a-InGaZnO4, O atom (bonded to 2 In and 1 Ga; 3.23 Å from the defect) at an O vacancy holding two H (charge +2; as one H on metal and a hydroxyl; the missing O was bonded to 2 In and 1 Zn; nearest metals In at 2.0 Å, In at 2.3 Å, Zn at 2.7 Å, Ga at 3.4 Å and Ga at 3.6 Å) by r²SCAN (remark: not checked against measurements; a learned potential made the glass; the structure isn't a minimum in HSE06; without the cell's charged background, about 0.2 eV higher per unit of positive charge; with the core hole its sign may differ) => initial-state O 1s core-level binding energy shift relative to the O average in the defect-free film -0.47 eV, initial-state O 1s core-level shift (CLS) from the same atom's binding energy in the pristine structure 0.03 eV